| Crystal | Symmetry | Case | Theory | Remark | Average electron effective mass [m_e] |
|---|---|---|---|---|---|
| C6H6O7 | P212121 | at 0.5 GPa | HSE06+D3(BJ) | doubtful | 4.84 |
| C5FeO5 | C2/c | at 4 gigapascals | rVV10 | doubtful: two programs disagree under rVV10 | 4.58 |